Compound; Symmetry; System; Method; Remark; Defect formation enthalpy ΔH_f [eV]
Ag2Cu2Al3; R3m; neutral Al vacancy (next to 6 Al and 6 Cu), 28-atom cell, from the pure elements; PET-OMat-S (machine-learned potential); -; 1.48
AuBi2Sb; R-3m; neutral Bi vacancy, 28-atom cell, from the pure elements; N12; doubtful: it includes the strain energy of another functional's geometry; 0.33
monoclinic Ga5AlN5As; Cm, No. 8; V_Ga^0 (site 1 of 5), 36-atom cell, from the pure elements; PBEsol; -; 0.85
triclinic Pb2Cd2S3Te; P1, No. 1; F_i^0, 32-atom cell, from the pure elements; SevenNet-0 (machine-learned potential); -; -2.51